DFT results

Calculations on Mn₄Ta₂O₉ in P3̄c1, no. 165 with r2SCAN+U yield a density ρ of 6.84 g/cc and an energy relative to competing phases of -21 meV/atom. As measured, Mn4Ta2O9 (P-3c1) has a density of 6.81 g/cm³ (hexagonal, Mn4Nb2O9 type, X-ray density).
Calculations on CdZn₄Se₄S in R3m, no. 160 with r2SCAN+rVV10 yield a heat of formation of -0.82 eV per atom.
Calculations on Ti₃W₂O₁₂ in Pbcn, no. 60 with HSE06 hybrid DFT yield a calculated minimum direct band gap of 3.87 eV, a density ρ of 4.18 g/cc and an energy relative to competing phases of 77 meV/atom.
Calculations on Zn₂Sn₃O₈ in C2/m, no. 12 with r2SCAN meta-GGA yield a B_0 of 138 GPa.
Calculations on AgMg₂InSe₄ in Pmn2₁, no. 31 with HSE06 hybrid DFT yield a calculated minimum direct band gap of 2.26 eV.
With strained cells' levels (r2SCAN, without spin-orbit coupling), we obtain for Zn₈TeSe₇ in F4̄3m, no. 216 an electron deformation potential of 5.8 eV.
Calculations on CaMg₁₄ZnO₁₆ in I4/mmm, no. 139 with HSE06 hybrid DFT yield a heat of formation of -2.69 eV per atom.
With HSE06 hybrid DFT, we obtain for Tl₃PrS₃ in R3̄, no. 148 (remark: 4f moments left out) a magnetization M of 0.00 Bohr magnetons per atom.
With r2SCAN+rVV10, we obtain for AgMgGaSe3 in Cm a low-frequency dielectric constant of 8.9.
Calculations on FeSbTe in P2₁/c, no. 14 with perturbation theory (r2SCAN) yield a high-frequency dielectric constant ε_∞ used in the AMSET calculation of 24.9.
With r2SCAN meta-GGA, we obtain for V₂Si₂O₇ in Fd3̄m, no. 227 a 58.4 nm reflectivity calculated with time-dependent DFT of 19.4 %, a 30.4 nm reflectivity calculated with time-dependent DFT of 1.34 %, a TDDFT absorption depth at 58.4 nm of 5.3 nm and a TDDFT absorption depth at 30.4 nm of 14.2 nm.
Calculations on C in Fd-3m with HSE06 hybrid DFT yield a heat of formation of 0.06 eV per atom. Experimentally, it has a formation enthalpy of 1.9 kJ/mol (diamond, 298 K, calorimetry).